ScGeTe4 [Cmc21]
functional: rev-vdW-DF2
net magnetization: 0.00 μB/atom

Hf3GaN2 [P63/mmc]
functional: r2SCAN+rVV10
net magnetization: 0.00 μB/atom

CuBa2O4 [I4/mmm]
functional: r2SCAN+rVV10
net magnetization: 0.00 μB/atom

La7Cu16ZnO32 [P1]
functional: HSE06
remark: the magnetic order is undecided
net magnetization: 0.12 μB/atom

CaMnGe2O6 [C2/c]
functional: r2SCAN+U+rVV10
net magnetization: 0.00 μB/atom

LaGa6 [P4/nbm]
functional: r2SCAN
net magnetization: 0.00 μB/atom

ZrIn31Sb32 [P-43m]
functional: r2SCAN+rVV10
remark: the magnetic order is undecided
net magnetization: 0.00 μB/atom

LaBa3O4 [R-3m]
functional: r2SCAN
net magnetization: 0.00 μB/atom

LuVO4 [Cmcm]
functional: HSE06
net magnetization: 0.00 μB/atom

IrMoO6 [P21/c]
functional: r2SCAN
net magnetization: 0.00 μB/atom

ZnPr2BaS5 [I4/mcm]
functional: r2SCAN
remark: 4f moments left out
net magnetization: 0.00 μB/atom

FeSc6As2 [P-62m]
functional: PBEsol
net magnetization: 0.00 μB/atom

Ni4CaSb2 [I4/mcm]
functional: r2SCAN
net magnetization: 0.00 μB/atom

Mn2FeCo [F-43m]
functional: r2SCAN
remark: the magnetic order is undecided
net magnetization: 1.08 μB/atom

Pd3CaSi2 [Imma]
functional: r2SCAN
net magnetization: 0.00 μB/atom

Ru11TcO48 [P1]
functional: r2SCAN+rVV10
remark: the magnetic order is undecided
net magnetization: 0.02 μB/atom

CaAg6Sn2 [R-3m]
functional: r2SCAN+rVV10
net magnetization: 0.00 μB/atom

Zn3Al2Se6 [C2]
functional: HSE06
net magnetization: 0.00 μB/atom

AlHf2 [I4/mcm]
functional: r2SCAN+rVV10
net magnetization: 0.00 μB/atom

AlRhSc [Pnma]
functional: r2SCAN
net magnetization: 0.00 μB/atom

Zn3CaO4 [Pm-3m]
functional: r2SCAN
net magnetization: 0.00 μB/atom

AlB2-type Ga2Ba
functional: r2SCAN+rVV10
net magnetization: 0.00 μB/atom

RuY2O6 [P21/c]
functional: r2SCAN+rVV10
net magnetization: 0.00 μB/atom

BiPd6Tm [Fm-3m]
functional: r2SCAN
remark: 4f moments left out
net magnetization: 0.00 μB/atom